Simulation summary

NpLaO2Cl2 (P4mm) was studied in r2SCAN shifted to the HSE06 gap, where its absorption threshold for vertical transitions at α = 1 μm⁻¹ equals 2.93 eV, its calculated absorption onset energy minus bandgap equals 0.22 eV, its absorption threshold for vertical transitions at α = 10 μm⁻¹ equals 4.19 eV, its coefficient of direct absorption for 589 nm light equals 0.00 per μm and its ideal solar cell efficiency for a 0.5 μm thick absorber with direct absorption only equals 4.2 %.

SrP3N6H (P21/c) was studied in r2SCAN shifted to the HSE06 gap, where its absorption threshold for vertical transitions at α = 1 μm⁻¹ equals 5.95 eV, its calculated absorption onset energy minus bandgap equals 0.08 eV, its absorption threshold for vertical transitions at α = 10 μm⁻¹ equals 6.36 eV, its coefficient of direct absorption for 589 nm light equals 0.00 per μm and its ideal solar cell efficiency for a 0.5 μm thick absorber with direct absorption only equals 0.0 %.

Ca2InSbO6 (C2/m) was studied in r2SCAN shifted to the HSE06 gap, where its absorption threshold for vertical transitions at α = 1 μm⁻¹ equals 4.19 eV, its calculated absorption onset energy minus bandgap equals 0.33 eV, its absorption threshold for vertical transitions at α = 10 μm⁻¹ equals 4.89 eV, its coefficient of direct absorption for 589 nm light equals 0.00 per μm and its ideal solar cell efficiency for a 0.5 μm thick absorber with direct absorption only equals 0.0 %.

Within r2SCAN+U shifted to the HSE06 gap, VZnMg14O16 (Pmmm) is found to have an absorption threshold for vertical transitions at α = 1 μm⁻¹ of 5.12 eV, a calculated absorption onset energy minus bandgap of 2.23 eV, an absorption threshold for vertical transitions at α = 10 μm⁻¹ of 5.22 eV, a coefficient of direct absorption for 589 nm light of 0.00 per μm and an ideal solar cell efficiency for a 0.5 μm thick absorber with direct absorption only of 0.2 %.

C12H18O2S (P-1) was studied in r2SCAN+rVV10 shifted to the HSE06 gap, where its absorption threshold for vertical transitions at α = 1 μm⁻¹ equals 5.25 eV, its calculated absorption onset energy minus bandgap equals 0.03 eV, its absorption threshold for vertical transitions at α = 10 μm⁻¹ equals 5.54 eV, its coefficient of direct absorption for 589 nm light equals 0.00 per μm and its ideal solar cell efficiency for a 0.5 μm thick absorber with direct absorption only equals 0.0 %.

InMgLiCl6 (P-31c) was studied in r2SCAN shifted to the HSE06 gap, where its absorption threshold for vertical transitions at α = 1 μm⁻¹ equals 5.07 eV, its calculated absorption onset energy minus bandgap equals 0.05 eV, its absorption threshold for vertical transitions at α = 10 μm⁻¹ equals 5.33 eV, its coefficient of direct absorption for 589 nm light equals 0.00 per μm and its ideal solar cell efficiency for a 0.5 μm thick absorber with direct absorption only equals 0.0 %.

CrSr3O5 (I4/mcm) was studied in r2SCAN+U shifted to the HSE06 gap, where its absorption threshold for vertical transitions at α = 1 μm⁻¹ equals 3.50 eV, its calculated absorption onset energy minus bandgap equals 0.18 eV, its absorption threshold for vertical transitions at α = 10 μm⁻¹ equals 3.64 eV, its coefficient of direct absorption for 589 nm light equals 0.00 per μm and its ideal solar cell efficiency for a 0.5 μm thick absorber with direct absorption only equals 1.0 %.

AgTi2As3O12 (R-3c) was studied in r2SCAN shifted to the HSE06 gap, where its absorption threshold for vertical transitions at α = 1 μm⁻¹ equals 3.62 eV, its calculated absorption onset energy minus bandgap equals 0.06 eV, its absorption threshold for vertical transitions at α = 10 μm⁻¹ equals 4.37 eV, its coefficient of direct absorption for 589 nm light equals 0.00 per μm and its ideal solar cell efficiency for a 0.5 μm thick absorber with direct absorption only equals 0.8 %.